| Formula | Space group | Case | Functional | Nearest-neighbor distance of Mn at the dislocation core [angstrom] | Löwdin charge on Mn at the dislocation core [e] | Distance of the lowest-energy site from the dislocation core centre [angstrom] | Excess Voronoi volume of its most stable site in the clean dislocation core [%] |
|---|---|---|---|---|---|---|---|
| Zr | P6_3/mmc | Mn substituting for Zr at an ⟨a⟩-type edge dislocation on the prismatic plane, 1/3⟨11-20⟩(1-100) slip system, line direction ξ = [0001], 1 defect per 10.2 Å of line length | PBEsol | 2.48 | 0.25 | 1.7 | -4.2 |